Simulation summary

| Formula | Symmetry | Theory | Result |
|---|---|---|---|
| Ir₄Cu | R3̄m | r²SCAN | electrical resistivity of a square nanowire 8 nm wide at 300 K (r2SCAN) 11.3 μΩ-cm |
| Fe₈Ga₂Ge | C2/m | r²SCAN | volume per atom 12.4 Å3/atom |
| PtTl₂ | I4/mcm | Ziman's formula (on r2SCAN's electron-phonon coupling, with PBEsol's spin-orbit correction) | phonon-limited TCR at 300 K (r2SCAN, including any SOC correction) 0.336 % per K |
| MgZr₂O₅ | Cmcm | r²SCAN | largest principal value of the lattice thermal conductivity tensor at 300 K calculated with the r²SCAN functional 10.37 W/(m·K) |